Simulation summary

When beryllium substituting for carbon in zinc-blende SiC (neutral, 2 unpaired electrons, 1e20 defects/cm³) is calculated with PBEsol (partly with r²SCAN force constants) + T-matrix and Boltzmann transport (remark: the same calculation in r2SCAN missed its lab check; leaves out scattering by the defect's spin or reorientation; may not be converged in the phonon mesh; from a small supercell, whose images affect the defect strongly), the κL reduction at 300 K is 71 % and the excess thermal resistivity at 300 K is 5.1 m K/kW.